{"formula": "BaLu2F8", "sg": "C2/m", "xc": "r2SCAN+U ΔSCF, scaled to measurement", "energy of the first 4f → 5d absorption band of Eu²⁺ [eV]": 3.75}
{"formula": "matlockite-type BaBrF", "xc": "r2SCAN+U ΔSCF, scaled to measurement", "energy of the first 4f → 5d absorption band of Eu²⁺ [eV]": 3.44}